Simulation summary

## reaction COH* → OH* + C* on Sc/Si-terminated ScSi(010) (axes c < a < b)
harmonic transition-state theory on r2SCAN+rVV10//rev-vdW-DF2 results
remark: the same calculation in rev-vdW-DF2 missed its lab check on barriers; the program warned about an electronic state; no saddle, as the path falls straight to the products
log10(k_1/s⁻¹), forward step, T = 200 °C: 12.4
log10(k_1/s⁻¹), forward step, T = 300 °C: 12.4
log10(k_1/s⁻¹), forward step, T = 400 °C: 12.5

## Cu (Fm3̄m, cubic), unsupported Ø 1.57 nm nanowire with [110] axial orientation, made, 43 atoms in one repeat length
RPBE on rescaled r2SCAN geometries results
remark: this method missed its lab check on elements' work functions
electron work function: 4.33 eV

## pseudomorphic Pt on W(100), 2 monolayers
r2SCAN+rVV10 results
remark: the slab's magnetism may be an artefact
work function, φ: 4.84 eV
shortest adlayer–W(substrate) interatomic distance, first adlayer: 2.59 Å
first-layer Bader charge per atom: -0.63 e
top-layer spin magnetic moment per atom (Hirshfeld, absolute value): 0.00 μB
ε_d − E_F (top layer): -2.17 eV

## amorphous In-Zn oxide (In:Zn = 1:2), Zn atom (neighbours O at 1.86, 1.94, 1.98 and 2.23 Å; nearest metal Zn at 2.79 Å; 2.59 Å from the defect) at interstitial H (charge +1; as a hydroxyl; nearest metals Zn at 2.4 Å, Zn at 2.6 Å, Zn at 2.6 Å, In at 2.7 Å and Zn at 2.8 Å)
DFT (r2SCAN) results
remark: not checked against measurements; a learned potential made the glass; without the cell's charged background, about 0.2 eV higher per unit of positive charge; with the core hole its sign may differ
ΔE_B(Zn 1s, initial state) with respect to the pristine-film Zn average: 0.61 eV
initial-state Zn 1s core-level binding energy shift relative to the same atom in the defect-free structure: 0.72 eV

## reaction TiNBr* + H* → TiN* + HBr* on N/Ti-terminated TiN(100)
harmonic transition-state theory on RPBE//rev-vdW-DF2 results
remark: freeing the products takes more than this barrier; only an estimate, as no saddle converged; a reactant or product has no intact minimum
log10 k_fwd (s⁻¹ per site, unit coverages) at 200 °C: -10.6
log10 k_fwd (s⁻¹ per site, unit coverages) at 300 °C: -6.5
log10 k_fwd (s⁻¹ per site, unit coverages) at 400 °C: -3.6

## cleavage of hydrogen from surface-bound CH₄, with CH₃ and H both staying adsorbed, on tetragonal MoSi₂(112) terminated by silicon
r2SCAN+rVV10//rev-vdW-DF2 results
remark: not checked against measurements
ΔE of reaction with adsorbates at infinite separation: -0.94 eV

## reaction Ru(chd)(CO)2* → Ru(chd)(CO)* + CO* on Ru(10-15), chd: 1,3-cyclohexadiene
rev-vdW-DF2 results
remark: this method puts whole depositions too far uphill
ΔE of reaction with adsorbates at infinite separation: -0.20 eV

## gas-phase dissociative electron attachment e⁻ + SnMe(NMe2) → SnMe⁻ + NMe2
r2SCAN-D4//ωB97X-D3(BJ) results
remark: not checked against measurements
thermochemical threshold at 0 K: 1.53 eV

## zircon-type HfSiO₄, H interstitial, charge state +1
DFT (r2SCAN) results
QTAIM charge of a single O atom 1.0 Å away from the defect centre: -1.47 e
QTAIM charge of a single O atom 1.9 Å away from the defect centre: -1.50 e
QTAIM charge of a single Si atom 2.2 Å away from the defect centre: 3.18 e
average partial charge from Bader analysis of 2 oxygen atoms 2.3 Å away from the defect center: -1.48 e
QTAIM charge of a single O atom 2.4 Å away from the defect centre: -1.48 e
QTAIM charge of a single O atom 2.5 Å away from the defect centre: -1.49 e

## monoclinic HfO₂, S substitutional on O, charge -1, spin 1/2, on the O site with 3 Hf at a mean 2.08 Å, about C1 symmetry, nucleus: Hf with 7 O at 2.05 to 2.26 Å, 5.58 Å from the atom with the most spin
r2SCAN on HSE06 geometries results
site spin magnetisation (Voronoi-cell integration): 0.007 electrons

## a-SiO₂ slab with 4.1 surface OH per nm², reaction Ru(tmm)(CO)3 → Ru(tmm)(CO)2* + CO (Ru(tmm)(CO)3 = tricarbonyl(trimethylenemethane)ruthenium) at a full inhibitor layer of butyltrihydroxysilane (bound by Si(nBu)(OH)3 + H* → SiC4H11O2* + H2O; 2.8 per nm²), less one molecule per cell,, in-plane cell area 1.45 nm², pressure of the gas 10 Pa
transition-state theory on rev-vdW-DF2//r2SCAN+rVV10 results
remark: not checked against measurements; one patch of a glass that a learned potential made; the slab has a lower form; with estimated vibrations
log10 of the rate constant from the adsorbed state in s⁻¹ at 250 °C: -5.2

## reaction cyclo[CH(SiH)CHCHCHCH]* → cyclo[CH(Si)CHCHCHCH]* + H* on Si-terminated ZrSi2(021) (axes c < a < b)
rev-vdW-DF2 results
remark: this method missed its lab check; the barrier may be too low, as DFT didn't follow the whole path
activation barrier relative to the adsorbed reactant: 0.40 eV

## RuAl(110) with 1.0 Cl per nm² on its terrace, etch step *AlCl2 + *Cl → AlCl3(g) (the Al is an adatom, and takes Cl from the terrace), 1.00 nm² cell
r2SCAN+rVV10 results
remark: r2SCAN+rVV10's magnetism here may be an artefact
Bader atomic charge of the reacting aluminum atom in the transition-state structure: 2.12 e
Bader atomic charge of the reacting chlorine atom in the transition-state structure: -0.76 e

## pair of neutral V and Ga atoms in vacuum, lowest-energy electronic state found
scalar-relativistic r2SCAN results
E_HOMO at R = 2 Å: -3.56 eV
E_HOMO at R = 2.2 Å: -3.46 eV

## clean Pd(111), surface Pd atom (bonded to 9 Pd, and to Cl of the adsorbate; level with the adsorbate-free surface's top heavy atom; one of 3 alike) beside the adsorbed product of the step MoO2Cl2 → MoO2Cl* + Cl*, 0.95 nm⁻² coverage
PBEsol ΔSCF on r2SCAN+rVV10 geometries results
remark: its lab check passed, but had no case like this; the product may have lower forms
Fermi-referenced Pd 3d5/2 XPS binding energy calibrated to a single measured peak: 335.02 eV
palladium 3d5/2 core-electron binding energy shift (ΔCEBE) from the same level in the substrate: -0.07 eV

## TaN (P6̄m2, hexagonal), structure type WC, equal biaxial tensile strain parallel to (0001), stress-free along the normal
DFT (r2SCAN) results
remark: past the first instability in r2SCAN
average in-plane true stress at 16% biaxial strain: 67.0 GPa
average in-plane true stress at 18% biaxial strain: 68.7 GPa
average in-plane true stress at 20% biaxial strain: 69.4 GPa
average in-plane true stress at 22% biaxial strain: 69.5 GPa
average in-plane true stress at 24% biaxial strain: 68.8 GPa
average in-plane true stress at 26% biaxial strain: 67.7 GPa

## rutile GeO₂ (P4₂/mnm, tetragonal), F interstitial, ground-state configuration along the migration path
DFT (r2SCAN) results
remark: a rival form or path lies close; not checked against measurements
relaxation volume (charge state +1, electron reservoir at the VBM): 11.8 Å3
charge-state +1 relaxation volume, Fermi level pinned to the conduction band edge: 20.0 Å3

## the gas-phase ion-pair formation e⁻ + isoprene → CH3CCH2⁺ + C2H3⁻ + e⁻, parent molecule: 2-methyl-1,3-butadiene
PBE0-D3(BJ)//ωB97X-D3(BJ) results
remark: not checked against measurements
thermochemical threshold at 0 K: 11.68 eV

## InGaZnO₄ (amorphous, low density, 5.53 g/cm³), O atom (bonded to 2 In and 2 Zn; 2.88 Å from the defect) at interstitial H (charge -1; as H on metal; nearest metals Ga at 1.6 Å, Zn at 1.7 Å, Ga at 3.1 Å, Ga at 3.1 Å and Ga at 3.1 Å)
HSE06 on r2SCAN geometries results
remark: such values missed their lab check; a learned potential made the glass; usually not the lowest form at this charge
¹⁷O quadrupolar coupling constant C_Q: 2.26 MHz

## electron-induced dipolar dissociation of gaseous SiF₂(NH₃) into F⁻ and SiF(NH₃)⁺
CCSD(T)//ωB97X-D3(BJ) results
remark: not checked against measurements
thermochemical threshold at 0 K: 9.09 eV

## the aqueous conversion of [TiO(H3PO4)(H2O)4]²⁺ (distorted octahedral, singlet, ligand bound by 1 phosphoryl O, protonated at phosphoryl O ×3) to [TiO(H3PO4)(H2O)5]²⁺ (pentagonal bipyramidal, singlet, ligand bound by 1 phosphoryl O, protonated at phosphoryl O ×3), balanced by liquid water; ligand, in any protonation state: phosphate
r2SCAN-D4/SMD//B3LYP-D4 with no outer waters results
remark: not checked against measurements
standard Gibbs free energy change at 25 °C: 18.3 kJ mol⁻¹

## amorphous In-Ga-Zn oxide (In:Ga:Zn = 4:2:3), O atom (bonded to 4 In; 3.97 Å from the defect) at an O vacancy holding one H (charge -1; as H on metal; the missing O was bonded to 1 In, 1 Ga and 2 Zn; nearest metals In at 1.4 Å, In at 2.1 Å, In at 2.1 Å, Zn at 3.0 Å and Ga at 3.4 Å)
DFT (r2SCAN) results
remark: not checked against measurements; a learned potential made the glass; metals trap two of the electrons, and in HSE06 such forms are almost never as stable as charge +1; without the cell's charged background, about 0.2 eV higher per unit of positive charge; with the core hole its sign may differ
ΔE_B(O 1s, initial state) with respect to the pristine-film O average: -0.16 eV
initial-state O 1s core-level binding energy shift relative to the same atom in the defect-free structure: -0.15 eV

## amorphous indium gallium zinc oxide with an atomic ratio of In:Ga:Zn = 2:3:1, In atom (with a share of the trapped electrons; neighbours O at 2.07, 2.14, 2.16 and 2.21 Å; nearest metal Ga at 2.68 Å; 2.1 Å from the defect) at an O vacancy holding one H (charge -1; as H on metal; the missing O was bonded to 1 In and 2 Ga; nearest metals Ga at 1.8 Å, Ga at 1.8 Å, In at 2.1 Å, Ga at 3.6 Å and Ga at 3.6 Å)
r2SCAN ΔSCF results
remark: not checked against measurements; a learned potential made the glass; it may ionize in a larger cell; metals trap two of the electrons, and in HSE06 such forms are almost never as stable as charge +1; without the cell's charged background, about 0.2 eV higher per unit of positive charge
core-electron binding energy shift ΔCEBE of In 3d from the In mean in the defect-free film: -0.58 eV

## bare α-Al2O3(0001), O atom (in CHO2; bonded to C; accepting an H bond from O) of reacted HCOOH (split into CHO2 (on Al) and H (on O)), coverage 0.73 per nm²
r2SCAN on r2SCAN+rVV10 geometries results
remark: other products may be lower
Bader charge on O in the ground state: -1.23 e
Bader charge of O with the core hole (hole charge included): -0.69 e
increase in the adsorbate's Bader electron population with the core hole (an overestimate of the charge transfer): 0.12

## gaseous c-C4F8O, name: octafluorotetrahydrofuran
r2SCAN-D4//ωB97X-D3(BJ) results
remark: not checked against measurements
adiabatic electron affinity (anion strongly elongated): 0.39 eV
VDE (pronounced bond lengthening in the anion): 3.03 eV

## the gas-phase dissociative ionization e⁻ + B(PH3) → B⁺ + PH3 + 2 e⁻
r2SCAN-D4//ωB97X-D3(BJ) results
remark: not checked against measurements; a ground state's spin is unsure
thermochemical threshold at 0 K: 9.51 eV

## gas-phase dissociation GaHMe⁺ → GaMe + H⁺
ωB97M-V//ωB97X-D3(BJ) results
remark: not checked against measurements
fragmentation energy at 0 K: 8.62 eV

## the gas-phase ion-pair formation e⁻ + AsBr2 → AsBr⁺ + Br⁻ + e⁻
r2SCAN-D4//ωB97X-D3(BJ) results
remark: not checked against measurements
thermochemical threshold at 0 K: 8.21 eV

## interstitial O in amorphous In2O3, at a site where it rests at charge 0 as a peroxide ion, with O bonded to In at 2.18 Å, In at 2.49 Å, In at 2.54 Å, and O bonded to In at 2.11 Å, In at 2.36 Å, In at 2.45 Å
DFT (r2SCAN) results
remark: a learned potential made the glass; not checked against measurements, and a related check on crystals missed; one site in one model
ε(0/2-) − E_v: 0.08 eV

## gas-phase dissociative electron attachment e⁻ + ZrCl3(Me-amd) → ZrCl2(Me-amd) + Cl⁻, Me-amd: N,N'-dimethylacetamidinato
B2GP-PLYP-D3(BJ)//ωB97X-D3(BJ) results
remark: not checked against measurements
thermochemical threshold at 0 K: 1.32 eV

## Si (Fd3̄m, cubic), ordered alloy with titanium at a site fraction x = 1/16 on the silicon sublattice, neutral Si₁₅Ti supercell, space group F4̄3m, uniaxial tension along [111], all other stress components relaxed
DFT (r2SCAN) results
σ_true at 1% tensile strain: 1.39 GPa
σ_true at 2.5% tensile strain: 3.45 GPa
σ_true at 5% tensile strain: 6.81 GPa
σ_true at 7.5% tensile strain: 9.94 GPa
σ_true at 10% tensile strain: 12.8 GPa
σ_true at 12.5% tensile strain: 15.2 GPa

## gaseous tBuBr, name: tert-butyl bromide
r2SCAN-D4//ωB97X-D3(BJ) results
remark: not checked against measurements
first adiabatic ionization energy (cation fragmented but still loosely held together): 9.38 eV
adiabatic electron affinity EA_ad (anion fragments into a weakly bound complex): 0.83 eV
VDE of the anion (dissociated into weakly bound fragments): 2.77 eV